Simulation summary

compound, space group, case, functional, remark, result
ordered Mg0.2Cd0.4Hg0.4Te, "Cm, #8", "Zn on the Hg site (site 1 of 2), 1 in 6", PET-MAD-S 1.6 (machine-learned potential), -, substitution energy -0.73 eV
rock-salt SnSe, Fm-3m, "Rh substituting for Sn, 1 in 27", SevenNet-0 (machine-learned potential), -, substitution energy 0.74 eV
YScSe2, "P-3m1, #164", "(11-20) face, 9.5 Å film", DFT (r2SCAN), -, calculated band gap 0.00 eV
Pt3In, "P63/mmc, #194", -, DFT-LDA, doubtful: it includes the strain energy of another functional's geometry, energy of formation -0.32 eV/atom
CuF3, -, "Br substituting for F in a sheet, 1 in 24", hybrid DFT (HSE06), doubtful, electron affinity 8.14 eV
In3Al3P2Sb4, "P1, #1", "neutral vacancy on the P sublattice (next to 3 Al and 1 In), 24-atom cell, from the pure elements", PET-OMat-S (machine-learned potential), -, defect formation energy 2.80 eV
Mg4La2PtAg, "Amm2, #38", -, EV93, -, density of states within about 0.4 eV of the Fermi level 0.606 states/eV per atom
Mg2Zr2Ti, "I4/mmm, #139", "neutral vacancy on the Mg sublattice, 65-atom cell", DFT (r2SCAN), -, mean outward shift of the defect site's first shell of neighbours -0.037 Å; largest shift of a host atom 0.167 Å